Calculated properties

We ran HISS on the (100) facet of Mg1 O2 Zn1 (P4/nmm) (4.5 Å slab) (remark: doubtful: it includes the strain energy of another functional's geometry) and found that its γ$_{surf}$ is 2.27 J/m². We ran DFT-LDA on the (100) surface of Cr3Rh4 (I4/mmm) (3.9 Å film) (remark: doubtful: it includes the strain energy of another functional's geometry) and found that its γ$_{surf}$ is 3.13 J/m². We ran DFT (PBEsol) on the (100) facet of gold (Au) (C2/m) (8.9 Å slab) and found that its γ$_{surf}$ is 1.13 J/m². In the lab, Au (Fm-3m) shows a mean surface energy of 1.41 J/m² (near melting point). We ran r2SCAN meta-GGA on the (010) facet of Cl2 K1 (C2/m) (8.7 Å slab) and found that its γ$_{surf}$ is 0.31 J/m². When the (110) facet of dimolybdenum carbide (Mo$_{2}$C) (Pnnm) (10.4 Å slab) is calculated with DFT (PBEsol), the γ$_{surf}$ is 3.11 J/m². When the (11$\bar{2}$0) facet of Bi1 Cu1 S2 (R$\bar{3}$m) (4.2 Å slab) is calculated with CHGNet 0.3.0 (machine-learned potential), the γ$_{surf}$ is 0.18 J/m². When the (10$\bar{1}$1) facet of Ni6 Ti7 (R$\bar{3}$m) (12.3 Å slab) is calculated with r2SCAN meta-GGA, the γ$_{surf}$ is 2.46 J/m². We ran r²SCAN+SOC on the (100) surface of Ta2MoSi2 (P4/mbm) (6.5 Å film) and found that its γ$_{surf}$ is 2.51 J/m².